DFT results

Li2RaMnV2O8 (space group P-3); HSE06; calculated direct band gap: 3.82 eV; calculated band-gap energy (incl. SOC): 3.82 eV
B$_3$Cu$_2$Ir$_3$Ru (space group Amm2, No. 38); r²SCAN; calculated band-gap energy (incl. SOC): 0.00 eV